| Crystal | Space group | System | Theory | Remark | Result |
|---|---|---|---|---|---|
| rhombohedral Ru3Be | R-3m, rhombohedral | - | r2SCAN meta-GGA | - | theoretical density 10.37 g/cm^3; energy relative to competing phases 227 meV per atom; E_coh 5.62 eV per atom; DOS at E_F 0.95 per eV per atom |
| tetragonal CsTb7Ni4Cu12Si14Sb2 | P4/mmm, tetragonal | - | r2SCAN meta-GGA | 4f moments left out | net magnetization 0.0 μ_B/atom |
| HgGa2Se2 | R-3m | (0001) surface | r2SCAN+rVV10 | - | surface energy per unit area 0.2 J/m^2 |
| (0 0 1) tetragonal CsSc2ThTe2 surface | P4mm, tetragonal | another cut of the same face | r2SCAN meta-GGA | - | surface energy per unit area 0.4 J/m^2 |
| tetragonal LiBaAgSnS4 | I-4, tetragonal | - | HSE06 hybrid DFT | - | theoretical band gap E_g 2.4 eV |
| cubic Rb3Ga6Ge7As4 | F-43m, cubic | - | r2SCAN+rVV10 | - | atomic volume 24 Å³ per atom |
| (0001) rhombohedral LaYI2Cl4 surface | R32, rhombohedral | - | r2SCAN meta-GGA | - | E_vac − E_VBM 7.3 eV |
| monoclinic Bi3ScTa12O36 | Pm, monoclinic | - | r2SCANh | - | theoretical density 8.72 g/cm^3; energy relative to competing phases 31 meV per atom |